Computed values

orthorhombic ScPt₂Cd (space group Fmmm) by DFT-r2SCAN => a 5.952 Å, lattice parameter b 5.953 Å, lattice constant c 7.666 Å, volumetric mass density 13.39 g cm⁻³, average nearest-neighbor distance 2.846 Å, mean nearest-neighbour (NN) distance of cadmium for a coordination number of 12 2.890 Å